{"compound": "gas-phase electron-impact dissociative ionization SnCl3(NiPr2) + e⁻ → SnCl2(NiPr2)⁺ (weakly bound complex) + Cl + 2e⁻", "method": "PBE0-D3(BJ)//ωB97X-D3(BJ)", "remark": "not checked against measurements", "thermochemical threshold energy at 0 K [eV]": 8.93}
{"compound": "cubic TiC", "system": "pair made of a carbon vacancy and a substitutional oxygen impurity at the carbon site, at the global minimum of its migration energy profile", "method": "GGA-PBEsol", "remark": "a rival form or path lies close; not checked against measurements", "lowest principal value of the elastic dipole (positive if it expands the crystal) [eV]": -0.6, "middle principal value of the elastic dipole (positive if it expands the crystal) [eV]": 0.0, "highest principal value of the elastic dipole (positive if it expands the crystal) [eV]": 0.7}
{"compound": "electron-induced heterolysis Ge(SH)2 → Ge(SH)⁺ + SH⁻ in the gas phase", "method": "CCSD(T)//ωB97X-D3(BJ)", "remark": "not checked against measurements", "thermochemical threshold energy at 0 K [eV]": 8.33}
{"compound": "SiH3SiHSiH3 on the Si-terminated (111) surface of C54-phase TiSi2", "method": "RPBE//rev-vdW-DF2", "remark": "the same calculation in rev-vdW-DF2 missed its lab check", "formation energy (against SiH4(g) and H2(g)) [eV]": 0.26}
{"compound": "Na–Nb pair (neutral atoms, isolated)", "system": "energies in the center-of-mass system, collision at zero impact parameter, lowest state found", "method": "scalar-relativistic Hartree-Fock", "remark": "not checked against measurements", "distance of closest approach (at 1 eV) [Å]": 2.363, "distance of closest approach (at 3 eV) [Å]": 1.995, "distance of closest approach (at 10 eV) [Å]": 1.574, "distance of closest approach (at 30 eV) [Å]": 1.278, "distance of closest approach (at 100 eV) [Å]": 0.960, "distance of closest approach (at 300 eV) [Å]": 0.700}
{"compound": "the bcc Mo(110) / 4 atomic planes of bcc Nb(110) / bcc Mo(110) junction", "system": "listed from the bottom up, strained by up to 3.1%, close-packed rows parallel", "method": "PBEsol + Landauer transport", "remark": "the same calculation in r2SCAN missed its lab check on sharp joins of pure metals; an idealized interface", "specific resistance [fΩ m²]": 0.910, "mean electron reflection probability [%]": 51.7, "Landauer conductance per area [×10¹⁵ S/m²]": 0.5683}
{"compound": "MgO", "space_group": "Fm-3m", "system": "B on Mg's site, charge 0, spin 1/2, about C3v symmetry, nucleus: B with 3 O at 1.53 Å and 3 Mg at 2.53 Å, part of the defect and with the most spin", "method": "HSE", "quadrupole coupling eQVzz/h of ¹¹B [MHz]": -1.51, "field-gradient asymmetry η": 0.00, "net spin on the atom (in its Voronoi cell) [electrons]": 0.664, "net s spin on the atom (in its PAW sphere) [electrons]": 0.132, "net p spin on the atom (in its PAW sphere) [electrons]": 0.277}
{"compound": "AlN", "system": "nitrogen interstitial, ground-state structure at each charge state q", "method": "DD-r²SCAN", "remark": "not checked against measurements", "relaxation volume (charge 0) [Å³]": 10.8, "slope of the formation energy with tensile biaxial strain in the (001) plane (charge 0) [meV/%]": -250, "slope of the formation energy with tensile strain under uniaxial stress along [100] (charge 0, minimum over orientations) [meV/%]": -115, "slope of the formation energy with tensile strain under uniaxial stress along [100] (charge 0, maximum over orientations) [meV/%]": -37}
{"compound": "amorphous HfOF2", "system": "reaction Hf(hfac)3* + F* + Hhfac(g) → Hf(hfac)4* + HF(g) at a top Hf atom (originally bonded to 6 F), 1.39 nm² cell", "method": "r²SCAN+rVV10", "remark": "not checked against measurements; a state may be metastable; crowded by its periodic images; one site of one small amorphous model", "reaction energy of the ligand's uptake [eV]": 0.63}
{"compound": "gaseous nOctSH", "system": "name: 1-octanethiol", "method": "ωB97X-D3(BJ)", "shortest C-H bond length [Å]": 1.100, "longest C-H bond length [Å]": 1.105, "C-C bond length [Å]": 1.528, "C-S bond length [Å]": 1.813, "S-H bond length [Å]": 1.343}
{"compound": "methylated silica glass (SiCOH) with equal numbers of methyl groups and Si atoms (simulation cell Si22C22O33H66)", "system": "reaction Si-O + HBr → Si-Br + H-O of one molecule with one Si-O bond, for a single site chosen for its low-energy product, bond length 1.65 Å, the Si under attack bound to 3 O and 1 C and the departing O to 2 Si at 128° to that bond", "method": "rev-vdW-DF2 on r²SCAN+rVV10 geometries", "remark": "not checked against measurements; the glass is a bond-switching model", "energy of the molecule beside the bond before it reacts (relative to the free gas and the empty glass) [eV]": -0.13}
{"compound": "gaseous MoO2EtCl⁻", "system": "doublet, anion of: chloro(ethyl)dioxomolybdenum", "method": "ωB97X-D3(BJ)", "Mo-O distance (center to ligand) [Å]": 1.713, "Mo-C distance (center to ligand) [Å]": 2.138, "Mo-Cl distance [Å]": 2.382, "C-Mo-Cl angle [degrees]": 92, "C-Mo-O angle [degrees]": 105, "Cl-Mo-O angle [degrees]": 115}